AlCpI2 adsorbed on Al/Cu-terminated θ-CuAl2(101) by RPBE//rev-vdW-DF2 (remark: the same calculation in rev-vdW-DF2 missed its lab check on binding energies) => adsorption Gibbs free energy ΔG_ads(T, p) at T = 200 °C and p = 10 Pa, harmonic approximation 0.74 eV, adsorption Gibbs free energy ΔG_ads(T, p) at T = 300 °C and p = 10 Pa, harmonic approximation 1.01 eV, adsorption Gibbs free energy ΔG_ads(T, p) at T = 400 °C and p = 10 Pa, harmonic approximation 1.27 eV
surface-bound cyclo-CH(SiCl3)CHCHCHCH on Si-terminated, (210)-oriented HfSi (unit cell with b < c < a) by rev-vdW-DF2 (remark: this method missed its lab check on binding energies) => adsorption Gibbs free energy ΔG_ads(T, p) at T = 200 °C and p = 10 Pa, harmonic approximation 0.18 eV, adsorption Gibbs free energy ΔG_ads(T, p) at T = 300 °C and p = 10 Pa, harmonic approximation 0.46 eV, adsorption Gibbs free energy ΔG_ads(T, p) at T = 400 °C and p = 10 Pa, harmonic approximation 0.73 eV
CH3N(CH3)CH2CHCH2(ads) on the mixed Ni–Si termination of NiSi(010) (unit cell edges b < a < c) by RPBE//rev-vdW-DF2 (remark: the same calculation in rev-vdW-DF2 missed its lab check on binding energies) => adsorption Gibbs free energy ΔG_ads(T, p) at T = 200 °C and p = 10 Pa, harmonic approximation 0.36 eV, adsorption Gibbs free energy ΔG_ads(T, p) at T = 300 °C and p = 10 Pa, harmonic approximation 0.69 eV, adsorption Gibbs free energy ΔG_ads(T, p) at T = 400 °C and p = 10 Pa, harmonic approximation 1.01 eV
P(CH3)3 adsorbed on Al/Cu-terminated η2-CuAl(001) (axes b < c < a) by rev-vdW-DF2 (remark: this method missed its lab check on binding energies) => adsorption Gibbs free energy ΔG_ads(T, p) at T = 200 °C and p = 10 Pa, harmonic approximation -0.13 eV, adsorption Gibbs free energy ΔG_ads(T, p) at T = 300 °C and p = 10 Pa, harmonic approximation 0.12 eV, adsorption Gibbs free energy ΔG_ads(T, p) at T = 400 °C and p = 10 Pa, harmonic approximation 0.36 eV
Ti(CH3CH(CH3)O)4 adsorbed on Si/Ti-terminated Ti5Si3(0001) by r²SCAN+rVV10//rev-vdW-DF2 (remark: the same calculation in rev-vdW-DF2 missed its lab check on binding energies; run without spin, with rev-vdW-DF2's change with spin added) => adsorption Gibbs free energy ΔG_ads(T, p) at T = 200 °C and p = 10 Pa, harmonic approximation -2.22 eV, adsorption Gibbs free energy ΔG_ads(T, p) at T = 300 °C and p = 10 Pa, harmonic approximation -1.85 eV, adsorption Gibbs free energy ΔG_ads(T, p) at T = 400 °C and p = 10 Pa, harmonic approximation -1.47 eV
AlH2(Me-amd) adsorbed on Al-terminated RuAl(100), Me-amd: N,N'-dimethylacetamidinate by rev-vdW-DF2 (remark: this method missed its lab check on binding energies) => adsorption Gibbs free energy ΔG_ads(T, p) at T = 400 °C and p = 10 Pa, harmonic approximation -0.28 eV
MoBr4 on Si-terminated Mo5Si3(110) by rev-vdW-DF2 (remark: this method missed its lab check on binding energies; some starts fell apart, so it may be short-lived) => adsorption Gibbs free energy ΔG_ads(T, p) at T = 200 °C and p = 10 Pa, harmonic approximation -1.72 eV, adsorption Gibbs free energy ΔG_ads(T, p) at T = 300 °C and p = 10 Pa, harmonic approximation -1.43 eV, adsorption Gibbs free energy ΔG_ads(T, p) at T = 400 °C and p = 10 Pa, harmonic approximation -1.15 eV
AlH2(CH3) on Al-terminated Ni2Al3(10-11) by rev-vdW-DF2 (remark: this method missed its lab check on binding energies) => adsorption Gibbs free energy ΔG_ads(T, p) at T = 200 °C and p = 10 Pa, harmonic approximation -1.01 eV, adsorption Gibbs free energy ΔG_ads(T, p) at T = 300 °C and p = 10 Pa, harmonic approximation -0.76 eV, adsorption Gibbs free energy ΔG_ads(T, p) at T = 400 °C and p = 10 Pa, harmonic approximation -0.50 eV
CH3CH2CH3/Rh(100) adsorption system by r²SCAN+rVV10//rev-vdW-DF2 (remark: the same calculation in rev-vdW-DF2 missed its lab check on binding energies) => adsorption Gibbs free energy ΔG_ads(T, p) at T = 200 °C and p = 10 Pa, harmonic approximation 0.46 eV, adsorption Gibbs free energy ΔG_ads(T, p) at T = 300 °C and p = 10 Pa, harmonic approximation 0.68 eV, adsorption Gibbs free energy ΔG_ads(T, p) at T = 400 °C and p = 10 Pa, harmonic approximation 0.89 eV
ZrF4 at Al-terminated ZrAl3(110) (D0₂₃ phase) by RPBE//rev-vdW-DF2 (remark: the same calculation in rev-vdW-DF2 missed its lab check on binding energies) => adsorption Gibbs free energy ΔG_ads(T, p) at T = 200 °C and p = 10 Pa, harmonic approximation 0.31 eV, adsorption Gibbs free energy ΔG_ads(T, p) at T = 300 °C and p = 10 Pa, harmonic approximation 0.59 eV, adsorption Gibbs free energy ΔG_ads(T, p) at T = 400 °C and p = 10 Pa, harmonic approximation 0.86 eV
Al(CH3CH(CH2)CH3)2(EtCp) adsorbed on Al-terminated NiAl(100) by optB88-vdW//rev-vdW-DF2 (remark: the same calculation in rev-vdW-DF2 missed its lab check on binding energies; a bond is so stretched that an adsorbate may be little more than its pieces; an adsorbate's ring lies on the surface, and has nearly left its metal; some starts fell apart, so it may be short-lived) => adsorption Gibbs free energy ΔG_ads(T, p) at T = 200 °C and p = 10 Pa, harmonic approximation -1.55 eV, adsorption Gibbs free energy ΔG_ads(T, p) at T = 300 °C and p = 10 Pa, harmonic approximation -1.20 eV, adsorption Gibbs free energy ΔG_ads(T, p) at T = 400 °C and p = 10 Pa, harmonic approximation -0.85 eV